DFT results

Compound; Space group; System; Method; Remark; Result
trigonal GeSi7C8; No. 156; +2% uniaxial strain along [0001], other dimensions held; DFT (r2SCAN); doubtful: the result may have an error that comes from the set-up or the analysis; CBM effective mass 0.36 m_0
trigonal WTiRh3Al7; No. 149; -; PET-OMAD-S (machine-learned potential); -; enthalpy of formation -0.43 eV per atom